Computed values

ordered In1.5Al0.5O3 (No. 148) was studied in DFT (r2SCAN), where its rms displacement along one axis (O, 0 K) equals 5.2 pm, its rms displacement along one axis (O, 300 K) equals 7.0 pm, its rms displacement along one axis (Al, 0 K) equals 4.3 pm, its rms displacement along one axis (Al, 300 K) equals 6.2 pm, its rms displacement along one axis (In, 0 K) equals 3.2 pm and its rms displacement along one axis (In, 300 K) equals 6.0 pm.
strontium carbonate (No. 11) was studied in DFT (r2SCAN), where its strongest infrared line equals 1416 cm-1, its strongest infrared line's intensity equals 1400 km/mol, its total infrared intensity equals 3412 km/mol and its highest polar longitudinal frequency equals 1557 cm-1.
Free holes in Ca5SrO6 (No. 12) was studied in r2SCAN + SOC, where its Seebeck coefficient at 900 K (doping 1e+18 per cm³) equals 826 μV/K, its Seebeck coefficient at 900 K (doping 1e+19 per cm³) equals 628 μV/K, its Seebeck coefficient at 900 K (doping 1e+20 per cm³) equals 430 μV/K and its Seebeck coefficient at 900 K (doping 1e+21 per cm³) equals 239 μV/K.
Within r2SCAN+rVV10, TiP2Se6 (No. 146) is found to have an energy of formation of -0.51 eV/atom.